Simulation summary

Sr2Au3Ga2 [Cmcm] / r²SCAN / E_form -0.7 eV atom⁻¹
PdSbAs₂ [#12] / r²SCAN / E_form -0.2 eV atom⁻¹
CrMnB [Fddd] / r²SCAN / E_form -0.3 eV atom⁻¹
SrPb(OH)2Br2 [Cm] / r²SCAN / E_form -1.7 eV atom⁻¹
Fr2MnBr4 [P21/m] / r2SCAN+U+rVV10 / E_form -1.7 eV atom⁻¹
Na₆Po₂O [#164] / r²SCAN / E_form -1.1 eV atom⁻¹
SnYLa₂O [#123] / r²SCAN / E_form -1.6 eV atom⁻¹
CuC10N4H4S4Cl2 [P-1] / r2SCAN+rVV10 / E_form 0.1 eV atom⁻¹